First-principles data

Calculations on VMo2O6 (P42/mnm) with r²SCAN+U yield a DOS at the Fermi level of 0.093 per eV per atom.
Calculations on La2PtSi2 (C2/m) with DFT (r2SCAN) yield a DOS at the Fermi level of 0.592 per eV per atom.
Calculations on ScTeS (Cmcm) with r²SCAN+rVV10 yield a DOS at the Fermi level of 0.248 per eV per atom.